Calculated properties

| formula | symmetry | system | theory | result |
|---|---|---|---|---|
| MgLa2 | I4/mmm | at 6 GPa | DFT (r2SCAN) | volume 28.1 Å³/atom |
| PtNi2In4 | R-3m | - | PBEsol+DMFT | largest lasting moment of a d shell in the paramagnet 0.061 μB; largest instantaneous moment of a d shell 0.965 μB; mass enhancement of the quasiparticles 1.165 |
| Mg2Zn3STe4 | R3m | - | DFT (r2SCAN) | hole mass (harmonic mean over directions) 0.327 m_e |
| ordered Mo0.25W0.75Te2 | Imm2 | (010) plane strained biaxially by +2%, remaining dimensions unchanged | r²SCAN+rVV10 | mean in-plane stress, positive in tension 3.040 GPa |
| ScZr4TiSi4 | P4/m | - | DFT (r2SCAN) | lattice constant a 6.973 Å; lattice constant c 3.753 Å; density 5.188 g/cm³; mean distance to the nearest neighbour 2.630 Å |
| Sr2PbH8 | C2/m | on the lattice of Sr2SnH8 | hybrid DFT (HSE06) | calculated smallest direct gap 2.538 eV |
| Ba5Bi2OTe | P4/mmm | - | SevenNet-0+D3(BJ) (machine-learned potential) | energy of formation -1.56 eV/atom |
| EuFCl | P4/nmm | +2% uniaxial strain along [001] | TASK | largest spin moment on one atom 6.630 μB |